Simulation summary

Compound	System	Method	Remark	Initial-state O 1s core-level binding energy shift relative to the O average in the defect-free film [eV]	O 1s binding energy shift without final-state effects, relative to the same atom in the absence of the defect [eV]
InGaZnO₄ (amorphous)	O atom (bonded to 1 Ga and 2 Zn; to 1 In, 1 Ga and 2 Zn without the defect; 2.96 Å from the defect) at an O vacancy holding one H (charge +1; as H on metal; the missing O was bonded to 1 Ga and 2 Zn; nearest metals Ga at 1.7 Å, Zn at 2.2 Å, Zn at 2.3 Å, Ga at 3.2 Å and Ga at 3.4 Å)	r²SCAN	not checked against measurements; a learned potential made the glass; without the cell's charged background, about 0.2 eV higher per unit of positive charge; with the core hole its sign may differ	0.02	-0.04